Compound	Space group	Case	Theory	Remark	Result	observed
SrGeN2	I-42d	-	PBEsol	-	bulk modulus K 116 GPa	-
TlSb2O4Br	P4/mmm	-	TASK	-	hole conductivity effective mass (directional harmonic mean) 0.795 m_e; median optical transition energy 6.743 eV	-
antifluorite Mg2C	-	+1.5% biaxial strain in the (110) plane	PET-OMat-S (machine-learned potential)	-	volume per atom 14 Å³/atom	-
Ba2Sr4ZrO8	I4/mmm	-	r2SCAN	-	mean clamped-ion dielectric constant 3.492; orientationally averaged refractive index in the long-wavelength limit 1.869; optical birefringence (extraordinary minus ordinary) -0.001	-
Ir2CuAl6	P-3m1	-	PET-OMAD-S (machine-learned potential)	-	lowest q = 0 optical phonon frequency ν_opt (minus sign if imaginary) 65.07 cm-1	-
La6N4SeS	C2/m	-	r2SCAN	-	average distance from S to its 6 nearest neighbors 3.005 angstrom; average distance from Se to its 6 nearest neighbors 3.037 angstrom	-
V2GaC	P63/mmc	+2.4% uniaxial strain along [11-20]	PET-OMat-S (machine-learned potential)	without LO-TO splitting	highest phonon wavenumber at q = 0 (without LO–TO splitting) 680 cm-1	-
NbPtCu4	F-43m	+0.8% biaxial strain in the (110) plane	r2SCAN	-	density of states N(E) averaged over approximately EF ± 0.2 eV 0.576 states/eV per atom; strain energy 1.763 meV atom⁻¹; average in-plane stress (tensile positive) 2.705 GPa	-
Ba2ZnTe2F2	P-4m2	-	SevenNet-0 (machine-learned potential)	-	volume per atom 28 Å³/atom	-
ZrTaN	P4/nmm	-	PBEsol	-	bulk resistivity × MFP, c direction 16.32 10⁻¹⁶ Ω m²	-
CePtIn3	I4mm	-	LDA	-	theoretical band-gap energy 0.0 eV	-
Er3InC	Pm-3m	on the lattice of Er3InO	HSE06	-	theoretical band-gap energy 0.0 eV	-
AlSc2Hf	P4/mmm	-	PBEsol	-	density of states N(E) averaged over approximately EF ± 0.2 eV 0.886 states/eV per atom; Fermi velocity averaged over the Fermi surface 3.031 10⁵ m/s; polycrystalline shear modulus in the Voigt-Reuss-Hill approximation 51.16 GPa; aggregate Young's modulus Y (VRH) 127.2 GPa; elastic tensor component C11 148.9 GPa; elastic tensor component C12 28.33 GPa	-
Sc2PbHfO6	R3	on the lattice of Sc2PbTiO6	HSE06	-	lowest q = 0 optical phonon frequency ν_opt (minus sign if imaginary) 89.26 cm-1	-
NaLiSe	P4_2/mmc	-	RS-DDH	-	theoretical minimum direct band gap 4.082 eV	-
Cu2MnSiSe4	I-42m	+0.8% biaxial strain in the (001) plane	LDA	-	theoretical band-gap energy 0.3 eV	-
Cd3MgS3Te	R3m	-	HSE06	without LO-TO splitting	highest phonon wavenumber at q = 0 (without LO–TO splitting) 311 cm-1	-
alpha-B	R-3m	at 5 GPa	MN15-L	-	theoretical minimum direct band gap 1.858 eV	B (amorphous): smallest direct gap = 1.38 eV (film, from spectral dependence of imaginary permittivity, optical constants)
Ti2GaC	R3m	-	vdW-DF2	-	volume per atom 15 Å³/atom	-
HfAuAl	P6_3/mmc	on the lattice of NbAuAl	r2SCAN+rVV10	-	theoretical band-gap energy 0.0 eV	-
ZnGa3Y4	Imm2	-	vdW-DF2	-	density of states N(E) averaged over approximately EF ± 0.2 eV 0.777 states/eV per atom	-
cinnabar-type HgSe	P3221	+3% biaxial strain in the (11-20) plane	PBEsol+D3(BJ)	-	strain energy 9.408 meV atom⁻¹; average in-plane stress (tensile positive) 2.167 GPa	-
Al5Sb3Te3	Pmm2	-	PET-MAD-S 1.6 (machine-learned potential)	-	formation energy per atom -0.4 eV atom⁻¹	-
Mg4ZnS3Se2	R3m	-0.5% biaxial strain in the (0001) plane	SCAN0	-	theoretical minimum direct band gap 4.286 eV	-
Al4As3Sb	Pmm2	+0.5% biaxial strain in the (001) plane	HSE06	-	theoretical band-gap energy 1.5 eV	-
LaAuGa6	P4/mmm	+2% biaxial strain in the (100) plane	PBEsol	-	lowest q = 0 optical phonon frequency ν_opt (minus sign if imaginary) 45.44 cm-1	-
2H-MoTe2	-	-1% uniaxial strain along [0001]	LDA	-	theoretical band-gap energy 0.6 eV	unstrained MoTe2 (P63/mmc): band gap = 1.0 eV (indirect, bulk)
Mo2Ru3Ni	P3m1	+1.5% shear strain between [11-20] and [1-100]	HISS	-	density of states N(E) averaged over approximately EF ± 0.2 eV 0.718 states/eV per atom; strain energy 0.961 meV atom⁻¹; shear stress τ 1.496 GPa	-
Ir4Sb4Se3S	R3	on the lattice of Ir4Bi4Se3S	HSE06	-	lowest q = 0 optical phonon frequency ν_opt (minus sign if imaginary) 100.8 cm-1	-
InB4Sb5	Imm2	-	LDA	-	volume per atom 20 Å³/atom	-
PbZn3Te2Se2	Cmm2	-	PET-OMat-S (machine-learned potential)	-	formation energy per atom -0.5 eV atom⁻¹	-
Zr2Ni2Sn	Cmmm	-	PBEsol	-	formation energy per atom -0.6 eV atom⁻¹	-